DFT results

With r²SCAN+D4, we obtain for an isolated sheet of ordered InSe<sub>0.75</sub>S<sub>0.25</sub> (space group Cm) (layer count 2) a calculated band-gap energy of 1.52 eV.
Calculations on a sheet of WSeTe (space group P-3m1) (1 layer) with DFT (LDA) yield a calculated band-gap energy of 1.28 eV.
With DFT-PBEsol, we obtain for HfPtSi (space group Pnma) a calculated band-gap energy of 0.00 eV.
In the lab, bulk VC (NaCl type, Fm-3m) shows a band gap of 0 eV (a metal, no gap). With DFT-PBEsol, we obtain for the (001) surface of rock-salt VC (space group Fm-3m) (12.5 Å film) a calculated band-gap energy of 0.00 eV.
Calculations on the (100) face of Si<sub>3</sub>CGe<sub>2</sub> (space group I-4m2) (7.2 Å thick film) with DFT (LDA) yield a calculated band-gap energy of 0.00 eV.
When ZnTiO3 (R-3) is measured, the band gap is 3.06 eV. With DFT (LDA), we obtain for ilmenite-type ZnTiO3 (space group R-3) a calculated band-gap energy of 2.96 eV.
With HSEsol, we obtain for the (100) face of InGa<sub>2</sub>As<sub>3</sub> (space group Imm2) (8.2 Å thick film) a calculated band-gap energy of 1.64 eV.
In experiments on bulk AlN (zincblende, F-43m), the band gap is 5.4 eV (indirect). With HSE06@PBE, we obtain for the (110) face of aluminum nitride (space group F-43m) (7.8 Å thick film) a calculated band-gap energy of 3.61 eV.
With DFT-PBE, we obtain for a (0001) film of TaSi2 (about 9 Å thick, with Mo for the outermost Ta) a calculated band-gap energy of 0.00 eV.
With DFT (LDA), we obtain for antiperovskite Ca<sub>3</sub>PbO a calculated band-gap energy of 0.00 eV.
Experimentally, bulk GeO2 (rutile, P42/mnm) has a band gap of 4.68 eV. With PBE+D3(BJ), we obtain for the (100) surface of α-PbO2-type GeO2 (space group Pbcn) (8.6 Å film) a calculated band-gap energy of 1.82 eV.
Calculations on the (100) face of W<sub>2</sub>MoGe<sub>2</sub>Si<sub>4</sub> (space group Fmm2) (6.9 Å thick film) with r²SCAN+SOC yield a calculated band-gap energy of 0.00 eV.
Calculations on an atomically thin sheet of AgInCl₄ (space group No. 12) (1-layer slab) with PW91 yield a calculated band-gap energy of 1.97 eV.
Calculations on the (010) face of Li<sub>2</sub>PdO<sub>2</sub> (space group Immm) (3.8 Å thick film) with HSE06@PBE yield a calculated band-gap energy of 3.00 eV.
When bulk SnO2 (rutile, P42/mnm) is measured, the band gap is 3.5 eV. With PBE+D3(BJ), we obtain for the (100) surface of rutile SnO2 (space group P42/mnm) (9.7 Å film) a calculated band-gap energy of 1.21 eV.
With HSE06@PBE, we obtain for SiGe<sub>5</sub> (space group I-4m2) a calculated band-gap energy of 0.92 eV.